Calculated properties

With MS2, we obtain for Al1 O1 Y3 (Pm$\bar{3}$m) a formation energy of -1.46 eV/atom.